DFT results

Crystal; Space group; Functional; Result
monoclinic Ra2LaI2Br5; P2_1/m; r2SCAN+rVV10; "minimum optical vibrational frequency 19 cm⁻¹; maximum vibrational wavenumber 152 cm⁻¹"
LiAlF4; P21/c; r2SCAN+rVV10; "minimum optical vibrational frequency 88 cm⁻¹; highest optical phonon frequency for q → 0 including the nonanalytic term 824 cm⁻¹; total hyperbolic bandwidth 461 cm⁻¹"
hexagonal disodium peroxide; P-62m; r2SCAN+rVV10; "minimum optical vibrational frequency 169 cm⁻¹; highest optical phonon frequency for q → 0 including the nonanalytic term 866 cm⁻¹; vibrational frequency of sodium moving in phase with its own copies 238 cm⁻¹"
double perovskite caesium sodium bismuth chloride; -; r2SCAN+rVV10; "minimum optical vibrational frequency -18 cm⁻¹; maximum vibrational wavenumber 287 cm⁻¹"
monoclinic NaUO2(BO3); Cm; r2SCAN+rVV10; "minimum optical vibrational frequency -27 cm⁻¹; highest optical phonon frequency for q → 0 including the nonanalytic term 1459 cm⁻¹"
Pb(SCN)2; C2/c; r2SCAN+rVV10; "minimum optical vibrational frequency 31 cm⁻¹; highest optical phonon frequency for q → 0 including the nonanalytic term 2108 cm⁻¹; total hyperbolic bandwidth 159 cm⁻¹; wavenumber of the lowest infrared-active vibration 44 cm⁻¹"
zinc-blende copper monobromide; -; r2SCAN+rVV10; "minimum optical vibrational frequency 141 cm⁻¹; highest optical phonon frequency for q → 0 including the nonanalytic term 165 cm⁻¹; vibrational frequency of copper moving in phase with its own copies 111 cm⁻¹"
monoclinic LiBePdBr5; Pm; r2SCAN+rVV10; "minimum optical vibrational frequency 28 cm⁻¹; highest optical phonon frequency for q → 0 including the nonanalytic term 567 cm⁻¹; total hyperbolic bandwidth 167 cm⁻¹; wavenumber of the lowest infrared-active vibration 48 cm⁻¹"
NaZn4P3; P4/mmm; r2SCAN+rVV10; "minimum optical vibrational frequency 12 cm⁻¹; highest optical phonon frequency for q → 0 including the nonanalytic term 324 cm⁻¹; vibrational frequency of sodium moving in phase with its own copies 72 cm⁻¹"
rhombohedral TlNdTe2; R-3m; r2SCAN+rVV10; "minimum optical vibrational frequency 45 cm⁻¹; highest optical phonon frequency for q → 0 including the nonanalytic term 159 cm⁻¹; vibrational frequency of thallium moving in phase with its own copies 47 cm⁻¹"
monoclinic LiPb2InSe4; C2/m; r2SCAN+rVV10; "minimum optical vibrational frequency 46 cm⁻¹; highest optical phonon frequency for q → 0 including the nonanalytic term 243 cm⁻¹"
trigonal TaO2(ClO2); P321; r2SCAN+rVV10; "minimum optical vibrational frequency -31 cm⁻¹; highest optical phonon frequency for q → 0 including the nonanalytic term 947 cm⁻¹"